Computed values

According to r2SCAN+rVV10, the reaction O-H* + O-B(OiPr)2* → (O)2B(OiPr)* + iPrOH (later ligand exchange; following O-H* + B(OiPr)3 → O-B(OiPr)2* + iPrOH; the grafted B is bonded to one O of the surface) on amorphous SiO2 with 4.1 OH per nm² (1.45 nm² cell) (remark: one patch of a glass that a learned potential made) has a highest occupied level of the slab (after the step, with any gaseous product gone, relative to vacuum) of -7.77 eV, a lowest unoccupied level of the slab (after the step, with any gaseous product gone, relative to vacuum) of -1.56 eV and a change in the cell's outward dipole (after the step, with any gaseous product gone, from the surface before the step) of -0.05 e Å. At the r2SCAN+rVV10 level, the etch step (*Ge)(*Si)SiF2 + F2(g) → (*Ge)SiF3 + *SiF (F2 breaking the Si-Si back bond; once the site has reacted with 1 F2) on fluorine-passivated Si$_{0.5}$Ge$_{0.5}$(100)-2×1 surface with a single F bonded to every dimer atom (at the Si initially bonded to F at 1.59 and 1.59 Å, Si at 2.34 Å and Ge at 2.38 Å, breaking its 2.34 Å bond, 1.22 nm² cell) (remark: its k-points omit Γ, so the gap may be too wide; one random arrangement of the alloy) shows a highest occupied level of the slab (before the step, relative to vacuum) of -7.05 eV, a lowest unoccupied level of the slab (before the step, relative to vacuum) of -5.57 eV, a highest occupied level of the slab (after the step, with any gaseous product gone, relative to vacuum) of -7.11 eV and a lowest unoccupied level of the slab (after the step, with any gaseous product gone, relative to vacuum) of -5.46 eV. According to r2SCAN+rVV10, the etch step (*Ge)SiHF2 + HF(g) + H2O(g) → *GeH + H2O(g) + SiHF3(g) (HF breaking the last Si-Ge back bond, with H2O as the proton's relay) on hydrogen-terminated germanium (111) with one Ge-H bond per top-layer atom (1.25 nm² supercell) (remark: its k-points omit Γ, so the gap may be too wide; other bonds change too) has a highest occupied level of the slab (after the step, with any gaseous product gone, relative to vacuum) of -4.69 eV and a lowest unoccupied level of the slab (after the step, with any gaseous product gone, relative to vacuum) of -3.20 eV. According to r2SCAN+rVV10, the reaction SiH4 → SiH3* + H* (dissociative adsorption) on bare α-Al2O3(0001) (1.37 nm² surface cell) has a highest occupied level of the slab (before the step, relative to vacuum) of -6.70 eV and a lowest unoccupied level of the slab (before the step, relative to vacuum) of -1.34 eV. According to r2SCAN+rVV10, the etch step (*N)2Si(OH)2 + H2O(g) → (*N)Si(OH)3 + *NH (H2O breaking the Si-N back bond, with a neighbouring group of the surface as the proton's relay; once the site has reacted with 1 H2O) on β-Si$_{3}$N$_{4}$(10$\bar{1}$0) slab capped with 4.5 NH$_{2}$/nm² and 4.5 NH/nm² (1.32 nm² supercell) has a highest occupied level of the slab (before the step, relative to vacuum) of -5.21 eV, a lowest unoccupied level of the slab (before the step, relative to vacuum) of -0.91 eV and a change in the cell's outward dipole (with the products adsorbed, from the surface before the step) of 0.19 e Å.